First-principles data

With HSE06, we obtain for substitutional Ge on the Si site (Ge(Si)) in 3C-silicon carbide a distance between Ge and its nearest neighbor C in the 0 charge state of 1.95 Å and a Ge displacement from the ideal lattice site, charge state 0 of 0.00 Å.